First-principles data

Crystal  Space group  Method  Result
CN  Pnnm  GGA-PBEsol  mean atomic volume 6.1 Å³ per atom
BaMnNiSb2  F222  GGA-PBEsol  density of electronic states g(E) within roughly 0.4 eV on either side of the Fermi level 0.656 states/eV per atom; spin polarization P close to the Fermi level -5.31 %; highest Γ-point phonon frequency of the simulation cell 238.4 cm-1; largest local spin magnetic moment μ<sub>spin</sub> 3.297 Bohr magnetons
HfOSe  P4/nmm, #129  PET-OMat-S+D3(BJ) (machine-learned potential)  mean atomic volume 14.5 Å³ per atom
ordered In<sub>0.8</sub>Al<sub>0.2</sub>P  I-4, #82  AK13  CBM effective mass 0.18 m_0